DFT (r2SCAN) predicts that NaNi5Ge3 (space group P4/mmm) has a density of 7.29 g/cm³, an energy above competing phases of 22 meV/atom, a cohesive energy of 4.24 eV/atom and a states at Fermi level of 0.47 per eV per atom.

DFT (r2SCAN) gives BiRh3O6 (space group C2/m) a density of 7.74 g/cm³, an energy above competing phases of 92 meV/atom and a cohesive energy of 4.48 eV/atom.

hybrid DFT (HSE06) gives Al3Sr4Ba2Sb3O18 (space group P-3m1) a theoretical band gap of 3.81 eV.

r2SCAN, harmonic predicts that La3Th2Ti2N8 (space group I4/mmm) has a lowest optical phonon at Γ (negative if imaginary) by r2SCAN of 45 cm⁻¹, a highest phonon at Γ without the LO shift by r2SCAN of 687 cm⁻¹, a lowest phonon among the waves that double the cell (negative if imaginary) by r2SCAN of -101 cm⁻¹, a most imaginary phonon (negative, or 0 if there is none) by r2SCAN of -101 cm⁻¹ and a top of the phonon spectrum by r2SCAN of 869 cm⁻¹.